formula & symmetry & case & method & result \\
\hline
K4Na2SbBi & P-6m2 & -1.2% uniaxial strain along [1-100] & hybrid DFT (HSE06) & mean lateral strain ε_lat 0.253 % \\
Au1 Cl6 Cu1 K2 & I4/mmm & - & AM05 & threshold energy for strong absorption (10 per micrometer) 0.446 eV; refractive index at a wavelength of 589 nm 1.065; absorption index k at 589 nm 1.057; refractive index at a wavelength of 193 nm 1.965; absorption index k at 193 nm 0.352 \\